First-principles data

## orthorhombic C$_5$Nb$_4$Ta(011) surface in Immm, half a plane of C termination above Nb, C, Nb, C and Ta
r2SCAN results
work function: 4.12 eV

## rhombohedral B$_2$Ba$_2$CaPt$_7$(10$\bar{1}$1) surface in R$\bar{3}$m, half a plane of Ca termination above Pt
r2SCAN results
work function: 2.83 eV

## orthorhombic AuNb(001) surface in Cmme, Au termination above Nb
r2SCAN results
work function: 4.28 eV

## orthorhombic CoSe2 in Pnnm, (120) surface, ending in half a plane of Co over 2 Se
r2SCAN results
work function: 5.30 eV

## orthorhombic Cu$_3$Ti(001) surface in Pmmn, 2 Cu termination above Cu
r2SCAN results
work function: 4.44 eV

## cubic CoLa$_4$Mg(100) surface in F$\bar{4}$3m, 2 Co termination above 2 La
r2SCAN results
work function: 2.97 eV

## tetragonal BaGe$_2$RhRu(103) surface in I$\bar{4}$m2, Rh termination above Ge
r2SCAN results
work function: 3.58 eV

## Ag3SbO4 in P4122, (100) surface, ending in Ag over Ag and Sb
r2SCAN results
work function: 5.62 eV

## monoclinic O$_5$Sc$_5$Si(20$\bar{1}$) surface in C2/m, Sc$_2$O$_3$ termination above Sc
r2SCAN results
work function: 2.08 eV

## YMgIn in P-62m, (11-21) surface, ending in MgIn over Y
r2SCAN results
work function: 3.77 eV

## Zn4P6N12Se in I-43m, (211) surface, ending in half a plane of N over 2 P
r2SCAN results
work function: 6.21 eV

## B2 RuV(100) surface in Pm$\bar{3}$m, half a plane of Ru termination above V
r2SCAN results
work function: 3.65 eV